Computed values

We ran HSE06-D3(BJ)//r2SCAN+rVV10 on the reaction Ru(tmm)(CO)3 → C7H5O3Ru* + H* (by C-H scission; Ru(tmm)(CO)3 = tricarbonyl(trimethylenemethane)ruthenium) on amorphous WO3 with an OH density of 4.1 nm⁻², as a model of native W oxide (A = 1.46 nm² per cell) (remark: r2SCAN+rVV10 missed its lab check on barriers; one patch of a glass that a learned potential made) and found that its ΔE‡ (from the adsorbed state) is 1.85 eV and its ETS relative to the separated reactants is 1.21 eV.

When one He atom on free-standing pristine monolayer 1T-PtSe2 is calculated with HSE06-D3(BJ) on r2SCAN+rVV10 geometries (remark: r2SCAN+rVV10 missed its lab check on the few such cases measured; bonds of the sheet break open; partly strain, at r2SCAN+rVV10's lattice constant), the ETS − E_sheet − E_gas for permeation is 4.37 eV and the activation energy for permeation from the physisorbed state is 4.39 eV.

We ran ωB97M-V//PBE0-D3(BJ) on the gas-phase reaction CH3C(CH2)CH3 → CH3CCH2 + CH3 (remark: not checked against measurements) and found that its molar reaction enthalpy at 298 K is 416.7 kJ/mol.

We ran rev-vdW-DF2 on the surface reaction C4(star, ad) → CCC(ad) + C(ad) on the Si-terminated NiSi2(111) slab (star-C4: three bare carbon atoms around a fourth) (remark: this method missed its lab check; the surface itself rearranges; the barrier may be far too high, as the path may not begin at the reactant's lowest pose) and found that its activation energy from the adsorbed reactant is 0.70 eV.

We ran vdW-DF2 on PH3 on clean β-Mo2N(001) (non-dissociative adsorption, θ = 0.69 nm⁻²) (remark: the same calculation in r2SCAN+rVV10 missed its lab check; the surface is metastable, as it has a lower form; at best metastable, as a reacted form is lower in r2SCAN+rVV10) and found that its adsorbate binding energy Eb (more negative = stronger binding) is -0.86 eV.

When C at an interstitial site adjacent to a substitutional B impurity in Si (charge 0, spin 1/2, about C2v symmetry, nucleus: Si with 4 Si at 2.34 to 2.36 Å, 3.37 Å from the atom with the most spin, mean of 4 alike) is calculated with HSE06 (remark: the isotropic part lacks core polarization), the Si-29 contact hyperfine constant is -30.5 MHz and the silicon-29 dipolar hyperfine coupling constant (A∥ − A_iso)/2 is -3.00 MHz.

When F at an interstitial site adjacent to Ge substituting for In in bixbyite In2O3 (charge +1, spin 1/2, on the In site with 6 O at a mean 2.18 Å, about C1 symmetry, nucleus: O with 1 Ge at 1.89 Å and 2 In at 2.29 to 2.37 Å, with the most spin) is calculated with r2SCAN on HSE06 geometries (remark: a lower, rearranged state exists; in a test radical the isotropic part was over 25% off the all-electron value), the isotropic part of the ¹⁷O hyperfine tensor is -95.1 MHz and the axial component of the ¹⁷O hyperfine tensor, (A∥ − A_iso)/2 is -115 MHz.

We ran r2SCAN+rVV10 on the reaction HfBr* + F* + SiBr4(g) → HfBr2* + SiFBr3(g) at a top Hf atom (originally bonded to 5 F and 1 O) on amorphous HfO2 with 6.7 F per nm² (1.19 nm² cell) (remark: not checked against measurements; a state may be metastable; one patch of a glass that a learned potential made; the surface is metastable, as it has a lower form) and found that its reaction energy for uptake of the ligand is -0.27 eV.

We ran ωB97M(2)//PBE0-D3(BJ) on the gas-phase reaction Y(NEtMe)3 → YH(NEtMe)2 + MeN=CHMe (remark: not checked against measurements) and found that its enthalpy change of the reaction at 298 K is 174.6 kJ/mol.

We ran DD-RSH-CAM on interstitial Mo in B-Ta2O5 in C2/c (remark: a lower state may be missing; less sure for a partly filled d or f shell; an unsure finite-size correction; this method missed its lab check) and found that its transition level (6+/5+) above Ev is 2.20 eV and its transition level (6+/5+) below Ec is 3.45 eV.

When the gas-phase dissociative electron attachment e⁻ + Si(OH)(OtBu) → Si(OtBu)⁻ + OH is calculated with B2GP-PLYP-D3(BJ)//ωB97X-D3(BJ) (remark: not checked against measurements), the thermochemical reaction threshold ΔE(0 K) is 4.93 eV.

When the gas-phase dissociation GeMe3(NSi2H6) → GeMe3 + NSi2H6 is calculated with r2SCAN-D4//ωB97X-D3(BJ) (remark: not checked against measurements), the ΔE_diss(0 K) is 3.88 eV.

When the reaction MoOF4 → MoOF3* + F* at a full inhibitor layer of (dimethylamino)trimethylsilane (bound by SiMe3(NMe2) + H* → SiC3H9* + C2H7N; 2.7 per nm²) on amorphous Al2O3 surface with an OH density of 7.2 nm⁻² (A = 1.11 nm² per cell) is calculated with rev-vdW-DF2//r2SCAN+rVV10 (remark: not checked against measurements; one patch of a glass that a learned potential made; the slab has a lower form), the reaction energy from the separated reactants to the adsorbed products is 0.04 eV.

We ran r2SCAN+rVV10 on a gain peak (mostly the scissor of NH2 bonded to two Mo) in the infrared difference spectrum (after less before, reacting groups only, field normal to the surface, 20 cm-1 line width) of the step NH3 → NH2* + H* (NH3 dissociates at a bond to H) on pristine Mo(110) slab (in-plane cell area of 1.1 nm²) (remark: such values missed their lab check in r2SCAN+rVV10; the product may have lower forms) and found that its harmonic vibrational wavenumber ν̃ is 1544 cm-1.

When an O atom (of a hydroxyl; neighbours In at 2.11 Å (which has 6 O), Zn at 2.17 Å (5 O), In at 2.27 Å (6 O); H at 1.003 Å; 1.0 Å from the defect) at interstitial H (charge -1; as a hydroxyl; nearest metals In at 2.6 Å, In at 2.8 Å, Zn at 2.8 Å, In at 2.9 Å and Zn at 3.0 Å) in amorphous 4:2:3 indium-gallium-zinc oxide is calculated with r2SCAN ΔSCF (remark: a learned potential made the glass; it may ionize in a larger cell; metals trap two of the electrons, and in HSE06 such forms are almost never as stable as charge +1; without the cell's charged background, about 0.2 eV higher per unit of positive charge), the O 1s binding energy relative to the average for oxygen in the defect-free film is 0.53 eV.

We ran ωB97M-V//ωB97X-D3(BJ) on SiHBr⁺ → SiH⁺ + Br (gas phase) (remark: not checked against measurements) and found that its ΔE of dissociation at 0 K is 2.47 eV.

When an O atom (in C2H3O2; bonded to C, and to 2 La of the surface; one of 2 alike) of reacted acetic acid (split into C2H3O2 (on La) and H (on O)) on adsorbate-free hexagonal La2O3(0001) (surface coverage 0.83 nm⁻²) is calculated with PBEsol ΔSCF on r2SCAN+rVV10 geometries (remark: not checked against measurements; other products may be lower; a little less sure, as it converged slowly), the O 1s core-electron binding energy shift (ΔCEBE) relative to O bound to C in an isolated AcOH molecule is -1.91 eV.

We ran DD-PBE0 on HSE06 geometries on F on C's site next to a vacancy of Si in 4H-SiC in P63mc (4H polytype, charge 0, spin 1/2, on the hexagonal site of C and the quasi-cubic site of Si, about C1 symmetry, nucleus: F with 2 Si at 1.89 to 1.94 Å, part of the defect, 3.48 Å from the atom with the most spin) and found that its isotropic part of the fluorine-19 hyperfine coupling is -8.81 MHz, its anisotropic hf coupling A_aniso of ¹⁹F (A∥ = A_iso + 2A_aniso) is 1.28 MHz and its net unpaired spin inside the atomic Voronoi polyhedron is 0.002 electrons.

We ran ωB97M-V//ωB97X-D3(BJ) on the gas-phase dissociation Mo(NtBu)2Me2 → Mo(NtBu)2Me + CH3 (remark: not checked against measurements) and found that its ΔE_diss(0 K) is 2.94 eV.

We ran r2SCAN on an In atom (bonded to 4 O; to 5 O without the defect; 3.66 Å from the defect) at interstitial H (charge -1; as H on metal; nearest metals Ga at 1.6 Å, Zn at 1.9 Å, Ga at 2.5 Å, Zn at 3.2 Å and Zn at 3.5 Å) in amorphous In-Ga-Zn oxide (In:Ga:Zn = 1:3:6) (remark: such values missed their lab check, which had only other elements; a learned potential made the glass; usually not the lowest form at this charge) and found that its ¹¹⁵In C_Q is 245 MHz and its quadrupole asymmetry parameter η is 0.72.

When titanium replacing tantalum at the pure screw (1/2)⟨111⟩ dislocation in Ta in Im-3m (1/2⟨111⟩ dislocation, line along ⟨111⟩, one defect every 8.5 Å along the dislocation) is calculated with r2SCAN on PBEsol geometries (remark: this method missed its lab check), the Eb to the dislocation, positive if attractive is 0.16 eV.

When the Al vacancy on fcc Al(210) (ideal cut) is calculated with PBEsol + transition-state theory with r2SCAN vibrations (remark: the same calculation in r2SCAN missed its lab check on pure metals' adatoms; this ideal face wouldn't be stable in equilibrium), the base-10 logarithm of the defect diffusion coefficient (cm²/s) across [001] at 300 °C is -7.7.

When the reaction cyclo[CH(SiI2)CHCHCHCH]* → cyclo[CH(SiI)CHCHCHCH]* + I* on Si-terminated MnP-type RhSi(011) (axes b < a < c) is calculated with RPBE//rev-vdW-DF2 (remark: the top lies below the separated reactants or products), the activation energy from the adsorbed reactant is 0.06 eV.

When H at an interstitial site in MgO (charge -1, atom: O with 6 Mg at 1.97 to 2.24 Å, 2.1 Å from the defect) is calculated with r2SCAN, the ground-state q_Bader(O) is -1.66 e and the change in O Bader charge relative to the perfect crystal is 0.01 e.